Simulation summary

With r2SCAN+rVV10 with HSE06 band edges, we obtain for K incorporated on the Ba sublattice in Ba2CaTe3 [P-3m1] (in the growth that favours it most) (remark: further charges may be stable) a formation energy E_f of the defect with charge +1 for a Fermi level at the top of the valence band of 1.20 eV, a formation energy E_f of the defect with charge 0 for a Fermi level at the top of the valence band of 0.73 eV and a formation energy E_f of the defect with charge -1 for a Fermi level at the top of the valence band of 0.94 eV.
With r²SCAN, we obtain for a disordered solid solution of Mn3Ni0.75Cu0.25N [Pm-3m] an average Mn–Ni bond length of 2.75 Å and an average Mn–Cu bond length of 2.78 Å.
With HSE06, we obtain for the (100) surface plane of GaAlP2 [P-4m2] (terminated by GaP over AlP, from the bulk band edges) an ionization energy of 6.03 eV.
With r2SCAN with HSE06 band edges, we obtain for a vacant O site in Ba2LaTaO6 [P2_1/c] (site 4e at 0.2 0.0 0.27, in the growth that favours it most) (remark: further charges may be stable) a formation energy E_f of the defect with charge +2 for a Fermi level at the top of the valence band of -6.63 eV, a formation energy E_f of the defect with charge +1 for a Fermi level at the top of the valence band of -3.04 eV and a formation energy E_f of the defect with charge 0 for a Fermi level at the top of the valence band of 1.39 eV.